First-principles data

1. α-cristobalite SiO₂(101) slab with single (Q3) silanols at a coverage of 4.9 nm⁻², F atom (in F4P; bonded to P; F-P 1.55 Å; one of 2 alike) of reacted PF5 (split into F4HOP (with OH from the slab, with no bond to the surface) and F (on Si)), at a coverage of 0.61/nm²: r²SCAN on r²SCAN+rVV10 geometries (remark: other products may be lower) Bader charge on F in the ground state -0.78 e, final-state Bader charge of F, including the core-hole charge 0.02 e, number of electrons gained by the adsorbate on core-hole formation from Bader analysis, which overestimates the charge transfer 0.13, range of initial-state F 1s core-level shifts among like atoms (max − min) 0.05 eV
2. hydroxylated α-Al₂O₃(0001) surface with 15.3 bridging OH groups per nm², F atom (bonded to Si; accepting 2 H bonds from O; one of 4 alike) of intact adsorbed SiF4, at a coverage of 0.73/nm²: r²SCAN on r²SCAN+rVV10 geometries (remark: a bond of the surface opens) Bader charge on F in the ground state -0.84 e, final-state Bader charge of F, including the core-hole charge -0.03 e, number of electrons gained by the adsorbate on core-hole formation from Bader analysis, which overestimates the charge transfer 0.12, range of initial-state F 1s core-level shifts among like atoms (max − min) 0.38 eV